Li2NbO6Sb [R-3, #148], +1.5% uniaxial strain along [0001], other dimensions held
functional: GGA-PBE
calculated direct gap Eg,dir: 2.575 eV